Calculated properties

Compound	Space group	System	Method	Remark	Result
gaseous CH2Ph	-	name: benzyl radical	G0W0@ωB97X-D3(BJ)//ωB97X-D3(BJ)	not checked against measurements	E$_B$ of occupied level 19 (numbered from the HOMO, degenerate levels grouped) 24.2 eV; E$_B$ of occupied level 20 (numbered from the HOMO, degenerate levels grouped) 26.6 eV
hydroxylated wurtzite ZnO(0001), with 5.6 bridging OH per nm²	-	O atom (in C4H9O; bonded to C, and to 2 Zn of the surface) of the adsorbed product of the step OH* + tBuOH → OtBu* + H2O, coverage 0.92 per nm²	r²SCAN+rVV10	the slab has an unscreened polarization field; the product may have lower forms	r(O-C) 1.42 Å; smallest r(O–Zn) to a substrate atom 2.08 Å; longest adsorbate–surface O–Zn bond 2.28 Å; height above the topmost non-hydrogen atom of the adsorbate-free surface 0.1 Å
InF3(01-12)	-	reaction In* + 3 F* + N2H4(g) → In vacancy + InF3(N2H4)(g) at a top In atom (originally bonded to 6 F), 1.17 nm² cell	RPBE//r²SCAN+rVV10	not checked against measurements	overall reaction energy per atom removed 2.18 eV
α-quartz silicon dioxide	P3$_2$21, trigonal	Hf$_{\mathrm{Si}}$-F$_{\mathrm{O}}$ pair, spin magnetic moments of 0 and 1 μB in charge states +1 and 0, respectively, metastable in charge state 0	HISS + one-dimensional multiphonon theory with HSE06 coupling	it has rearranged away from the named sites; one charge is never the lowest (negative U); one vibration describes it poorly; from an extrapolated curve; near or past the s-wave limit, so it only shows fast capture; such values missed their lab check badly, and real capture can be far faster	electron capture cross section by direct multiphonon emission at room temperature for the defect in charge state +1 1.8e-12 cm²
Mo(110) (clean)	-	band of the symmetric W-C stretch of C bonded to O and W (mixed with the skeletal bend at C bonded to O and W; one mode per cell) at the reacting site after the step W(CO)6 → W(CO)5* + CO*, in-plane cell area of 1.1 nm²	rev-vdW-DF2	such values missed their lab check in r2SCAN+rVV10; the product may have lower forms	ω$_{harm}$ 419 1/cm
unmodified HfO$_2$($\bar{1}$11) in the monoclinic phase	-	ordered monolayer of the carboxylic acid C7HF5O2 (R-COOH → RCOO* + H*, R = pentafluorophenyl, H* on a surface anion), 2.29 molecules/nm², 1 per cell	optB88-vdW on rev-vdW-DF2 geometries	not checked against measurements	SAM formation energy per molecule vs the unfunctionalized surface and gas-phase precursor (negative if exothermic) -3.06 eV
aqueous [Sn(C2H8N2)(OH)]⁺	-	distorted trigonal pyramidal, singlet, ligand bound by 2 amine N; ligand, in any protonation state: ethylenediamine	B3LYP-D4/C-PCM with no outer waters	-	highest harmonic frequency 3794 1/cm
Zr at the (20-21)[1-210] symmetric tilt grain boundary in hcp Ru	-	substituting on the most open Ru site, one solute atom per 0.72 nm²	r2SCAN meta-GGA	this method missed its lab check	dopant or impurity segregation energy, bulk Ru substitutional site as zero (negative if trapped) -0.99 eV
bare Pt(111)	-	Cl atom (in Cl4W; bonded to W; one of 3 alike) of the adsorbed product of the step WCl5 → WCl4* + Cl*, coverage 0.94 per nm²	r²SCAN+rVV10	the program warned about the relaxation's electronic state; the product may have lower forms	r(Cl-W) 2.28 Å; height above the topmost non-hydrogen atom of the adsorbate-free surface 3.2 Å
Ni$_2$Al$_3$	P$\bar{3}$m1, trigonal	vacancy-mediated iron diffusion, substitutional on the Ni site, paired with V_Ni	RPBE on r²SCAN geometries	-	transition-state iron magnetic moment 0.84 μB
bare Rh(111)	-	band of the wag of NH2 bonded to N and Rh (mixed with the bend of NH bonded to N and two Rh; one mode per cell) at the reacting site after the step N2H4 → NHNH2* + H* (N2H4 dissociates at a bond to H), 1.0 nm² cell	rev-vdW-DF2	not checked against measurements; the product may have lower forms	IR intensity per cell from the dynamic dipole normal to the surface 22 km/mol
wurtzite BeO	P63mc	C on Be's site, charge -2, C relaxed off the site, like an interstitial beside a vacancy, no free-carrier scattering, 1e20 defects/cm³, averaged over directions	HSE06 (partly with r²SCAN force constants) + T-matrix and Boltzmann transport	the same calculation in r2SCAN missed its lab check on dopants that give free carriers; the defect's scattering is probably a little low	κ$_{ph}$ at T = 200 K 174 W/m·K; κ$_{ph}$ at T = 400 K 108 W/m·K; κ$_{ph}$ at T = 600 K 83.5 W/m·K
β-Si$_3$N$_4$(0001) covered with NH$_2$ (6.0 nm⁻²) and NH (6.0 nm⁻²)	-	band of the symmetric N-H stretch of hydrogen-bonded NH2 bonded to Si (one mode per cell) at the reacting site after the step Ru(chd)(CO)3 → Ru(chd)(CO)2* + CO (chd = 1,3-cyclohexadiene), in-plane cell area of 1.5 nm²	r²SCAN+rVV10	the product may have lower forms	d$_{avg}$ of the bonds involved in the stretching mode 1.008 Å; Cartesian force constant of the bonded pair projected onto the bond axis 42.9 eV/Å²; hydrogen bond length H···N or H···O 2.20 Å
bare (110) face of W	-	one impact of a neutral 25 eV O atom, 0 K slab, normal-incidence trajectory whose line lies 0.87 Å from one W at the top and 0.84 Å from another W 2.1 Å under the top	PBEsol molecular dynamics	not checked against measurements; one trajectory, not a mean	number of slab bonds that remain broken 0.00
amorphous In-Ga-Zn oxide (In:Ga:Zn = 2:3:1)	-	Zn atom (bonded to 5 O; 2.94 Å from the defect) at an O vacancy holding one H (charge +1; as H on metal; the missing O was bonded to 2 In and 2 Ga; nearest metals In at 2.1 Å, Ga at 2.2 Å, Ga at 2.4 Å, In at 2.5 Å and Zn at 2.9 Å)	r2SCAN meta-GGA	not checked against measurements; a learned potential made the glass; without the cell's charged background, about 0.2 eV higher per unit of positive charge; with the core hole its sign may differ	initial-state Zn 1s core-level shift (CLS) from the mean Zn binding energy in the defect-free film -0.14 eV; initial-state contribution to the Zn 1s binding energy shift, referenced to the same atom with no defect present -0.29 eV
O vacancy plus H close to the interface between orthorhombic-phase Hf$_{0.5}$Zr$_{0.5}$O$_2$(100) and amorphous Al$_2$O$_3$	-	0.0 Å into the a-Al$_2$O$_3$ from interface 1	HISS	one site in one model; a metastable level in HSE06; the same calculation in HSE06 missed its lab check	trap level E$_t$(+1/0) referenced to E$_V$ of orthorhombic Hf$_{0.5}$Zr$_{0.5}$O$_2$ 5.81 eV; trap level E$_t$(0/-1) referenced to E$_V$ of orthorhombic Hf$_{0.5}$Zr$_{0.5}$O$_2$ 5.81 eV
GeO$_2$-on-germanium system with (001) substrate orientation	-	Ge atom (bonded to 1 O at 1.79 Å and 3 Ge at 2.47 to 2.51 Å; 1.5 Å from the defect's centre; 0.9 Å into the amorphous GeO2 from the interface) at an O vacancy (charge 0; 1.5 Å into the amorphous GeO2 from the interface) in a stack	PBEsol ΔSCF on HSE06 geometries	atoms' shifts narrowly missed their lab check; one small model of the interface	ΔBE (Ge 2p, same atom, with defect minus without) -0.14 eV; initial-state contribution to the Ge 2p core-level shift relative to the same atom without the defect 0.15 eV; ΔE$_B$^final(Ge 2p), screening term only, vs. the same atom without the defect -0.29 eV
polar orthorhombic (Pca21) Hf0.5Zr0.5O2 with Er on 6.25% of the cation sites and compensating vacancies on 1.56% of the O sites	-	(111) film at +2% biaxial strain, one quasi-random Hf15Zr15Er2O63 cell, lowest unconstrained path found for polarization reversal in 32 formula units	r²SCAN+rVV10	not checked against measurements	ferroelectric switching barrier 21.0 meV per formula unit
aqueous hydrolysis of the Si–H bond of Si(OSiH$_3$)(SiH$_3$)$_2$–H with the help of NH$_3$ (Si native oxide model cluster)	-	microsolvated by 3 extra waters, 1 mol/L etchant, associative route	r²SCAN-D4/SMD//B3LYP-D4	this method missed its lab check	free energy of activation ΔG$_{act}$ (25 °C, max. rise from reactants or any prior minimum) 47.5 kJ mol⁻¹; log₁₀(k$_{TST}$/s⁻¹) per bond (25 °C, [etchant] = 1 M) 4.5
amorphous ternary oxide containing indium and zinc in a mole ratio of 2 to 1	-	In atom (bonded to 6 O; 3.89 Å from the defect) at an O vacancy holding two H (charge 0; as two H on metals; the missing O was bonded to 4 In; nearest metals In at 2.1 Å, In at 2.3 Å, In at 2.4 Å, In at 2.8 Å and Zn at 3.7 Å)	HSE06 on r²SCAN geometries	such values missed their lab check, which had only other elements; a learned potential made the glass	¹¹⁵In NMR quadrupolar coupling parameter C_Q 96 MHz
α-gallium(III) nitride	-	S$_{\mathrm{N}}$-B$_{\mathrm{Ga}}$ pair, charge +1, Cs symmetry, local vibrational mode: the 2nd highest of 8	HSE06 at r²SCAN's lattice	-	harmonic vibrational wavenumber 815 1/cm
gas-phase dissociation W(O)Et4⁺ (rearranged) → WEt4 + O⁺	-	-	ωB97M-V//ωB97X-D3(BJ)	not checked against measurements	dissociation energy at 0 K 13.24 eV
bare InAs(110)	-	surface As atom (bonded to H and 3 In; 0.4 Å below the adsorbate-free surface's top heavy atom) beside the adsorbed product of the step H2O → OH* + H* (H2O dissociates at a bond to H), coverage 0.64 per nm²	r²SCAN on r²SCAN+rVV10 geometries	the product may have lower forms	As Bader charge (ground state) -0.34 e; net Bader charge of the core-ionized arsenic atom, core-hole charge included -0.39 e
w-aluminium nitride	-	Zn$_{\mathrm{Al}}$-Ga$_{\mathrm{Al}}$ pair, charge 0, spin 1/2, about Cs symmetry, nucleus: N with 2 Al at 1.85 Å, 1 Ga at 1.95 Å and 1 Zn at 1.96 Å, 3.23 Å from the atom with the most spin	DD-PBE0 on HSE06 geometries	-	¹⁴N Fermi contact hyperfine constant 3.57 MHz; dipolar hyperfine coupling T of ¹⁴N (A∥ = A$_{iso}$ + 2T) 4.02 MHz; ¹⁴N quadrupole coupling constant e²qQ/h 1.52 MHz; site spin magnetisation (Voronoi-cell integration) 0.075 electrons
YAl$_3$N$_4$	Cm, monoclinic	point defect Ce$_{\mathrm{Y}}$, chemically ordered alloy	DD-RSH-CAM	not checked against measurements	most positive stable charge 1 e; minimum stable charge q$_{min}$ 0.00 e
a-InGaZnO$_4$ model prepared by cooling at 3 K/ps	-	H atom (of a hydroxyl; nearest O at 1.032 and 1.50 Å; its O has Zn at 1.90 Å (which has 4 O), Zn at 1.95 Å (4 O), Zn at 2.03 Å (5 O)) at interstitial H (charge +1; as a hydroxyl; nearest metals Zn at 2.3 Å, Zn at 2.4 Å, Zn at 2.5 Å, Ga at 2.6 Å and In at 2.9 Å)	HSE06 on r²SCAN geometries	such values missed their lab check, which had only other elements; a learned potential made the glass; includes a lasting rearrangement of the glass	²H quadrupole coupling C_Q (eQV_zz/h) 0.127 MHz; η$_Q$ 0.06
cubic boron monoarsenide	-	point defect Sc$_{\mathrm{B}}$, total magnetic moment 1 μB for q = +1 and 0 μB for q = 0	DD-r²SCAN	it has rearranged away from the named sites	configuration-coordinate difference ΔQ between the q = +1 and q = 0 equilibrium geometries 4.98 amu^½ Å; maximum displacement of any atom between the q = +1 and q = 0 geometries 0.56 Å
β-gallia	C2/m, monoclinic	V$_{\mathrm{O}}$-Zn$_{\mathrm{Ga}}$ pair, charge 0, spin 1/2, on the O site with 3 Ga at a mean 1.91 Å and the Ga site with 6 O at a mean 2.00 Å, about C1 symmetry, nucleus: Ga with 3 O at 1.84 to 1.88 Å, with the most spin	HSE06 hybrid DFT	this charge is never the stable one; the isotropic part lacks core polarization	⁶⁹Ga principal hyperfine coupling constant (smallest in magnitude) 2383 MHz; gallium-69 hyperfine parameter along the principal axis of second-strongest coupling 2384 MHz; largest-magnitude principal value of the ⁶⁹Ga hyperfine tensor 2618 MHz
decomposition of adsorbed SiBr$_3$Cl to adsorbed SiBr$_2$Cl and adsorbed Br on silicon-terminated HfSi(210) (indexed with b < c < a)	-	-	RPBE//rev-vdW-DF2	-	saddle-point energy with respect to the gaseous reactant 0.36 eV
hydroxylated α-Al$_2$O$_3$(0001) surface (15.3 bridging OH nm⁻²)	-	reaction O-H* + VOCl3 → O-VOCl2* + HCl (first ligand exchange), A = 1.37 nm² per surface cell	transition-state theory on rev-vdW-DF2//r²SCAN+rVV10	r2SCAN+rVV10 missed its lab check on barriers; a higher saddle may lie on the way; the products lie above the transition state; the saddle covers only a later part of the step	log10[k(100 °C)/s⁻¹], starting from the first state of the path 9.7; log10[k(200 °C)/s⁻¹], starting from the first state of the path 10.4; log10[k(300 °C)/s⁻¹], starting from the first state of the path 10.9; log10[k(400 °C)/s⁻¹], starting from the first state of the path 11.2
hydroxylated hexagonal La$_2$O$_3$(0001) (10.0 OH/nm²)	-	O atom (in CHO2; bonded to C, and to La of the surface; accepting an H bond from O) of the adsorbed product of the step OH* + HCOOH → O2CH* + H2O, adsorbed at an areal density of 0.83/nm²	HSE06 ΔSCF on r²SCAN+rVV10 geometries	its lab check passed, but had no case like this; one of several forms of this termination; the surface is metastable, as it has a lower form; the product may have lower forms; a little less sure, as it converged slowly	O 1s core-level binding energy (CLBE, from the surface's pre-adsorption vacuum level, aligned to one measured peak) 535.89 eV
H$_2$PO$_4$⁻-induced splitting of the B–O bond in the borosilicate glass model BF$_2$-OSi(OH)$_3$ under aqueous conditions	-	microsolvated by 3 extra waters, 1 mol/L etchant, associative route, not the most favorable path found	PBE0-D3(BJ)/SMD//B3LYP-D4	this method missed its lab check; rough, as a constrained structure stands in for a saddle	free energy of activation ΔG$_{act}$ (25 °C, max. rise from reactants or any prior minimum) 76.0 kJ mol⁻¹